Calculated properties

Ba4TiNb9O18 [P4/mmm] by DFT (r2SCAN) → elongation of the Wulff shape 1, Wulff shape flatness 1.27, mean specific surface energy of the Wulff polyhedron 1.24 J/m^2, formation energy ΔEf for a 5 nm crystallite -2.706 eV atom⁻¹
Ni21B6Sb2 [Fm-3m] by DFT (r2SCAN) → elongation of the Wulff shape 1, Wulff shape flatness 1, mean specific surface energy of the Wulff polyhedron 2.03 J/m^2, formation energy ΔEf for a 5 nm crystallite -0.082 eV atom⁻¹, particle sphericity from the Wulff construction 0.94
CrIr3 [Pm-3m] by DFT (r2SCAN) → elongation of the Wulff shape 1, Wulff shape flatness 1, area fraction of the dominant facet family in the Wulff shape 55 %, mean specific surface energy of the Wulff polyhedron 2.842 J/m^2, formation energy ΔEf for a 5 nm crystallite 0.063 eV atom⁻¹, particle sphericity from the Wulff construction 0.94
TaMnB3 [Cmcm] by DFT (r2SCAN) → elongation of the Wulff shape 1.02, Wulff shape flatness 1.04, mean specific surface energy of the Wulff polyhedron 2.204 J/m^2, formation energy ΔEf for a 5 nm crystallite -0.464 eV atom⁻¹, particle sphericity from the Wulff construction 0.90
BiInTe2 [R3m] by r²SCAN+rVV10 → elongation of the Wulff shape 1, Wulff shape flatness 1.27, area fraction of the dominant facet family in the Wulff shape 30 %, mean specific surface energy of the Wulff polyhedron 0.356 J/m^2, formation energy ΔEf for a 5 nm crystallite -0.147 eV atom⁻¹, particle sphericity from the Wulff construction 0.94
NdScSb [I4/mmm] by r²SCAN+rVV10 → elongation of the Wulff shape 1, Wulff shape flatness 1.172, area fraction of the dominant facet family in the Wulff shape 42 %, mean specific surface energy of the Wulff polyhedron 1.10 J/m^2, formation energy ΔEf for a 5 nm crystallite -0.796 eV atom⁻¹, particle sphericity from the Wulff construction 0.94
Sc5Te [P4/mmm] by r²SCAN+rVV10 → elongation of the Wulff shape 1, Wulff shape flatness 1.54, area fraction of the dominant facet family in the Wulff shape 35 %, mean specific surface energy of the Wulff polyhedron 1.041 J/m^2, formation energy ΔEf for a 5 nm crystallite -0.187 eV atom⁻¹, particle sphericity from the Wulff construction 0.91
Sr3Bi2Te2S4 [R-3m] by r²SCAN+rVV10 → elongation of the Wulff shape 1, Wulff shape flatness 3.74, area fraction of the dominant facet family in the Wulff shape 61 %, mean specific surface energy of the Wulff polyhedron 0.29 J/m^2, formation energy ΔEf for a 5 nm crystallite -1.404 eV atom⁻¹, particle sphericity from the Wulff construction 0.67